GaN (space group P6₃mc), hexagonal wurtzite, uniaxial [21̄1̄0] tension superimposed on a constant hydrostatic tensile preload of 2 GPa, other stresses relaxed, stress and strain zeroed after preloading
functional: r2SCAN meta-GGA
lowest normal-mode frequency of a small supercell at tensile strain ε = 22.5% (centre-of-mass translations omitted, negative for an unstable mode): 2.53 THz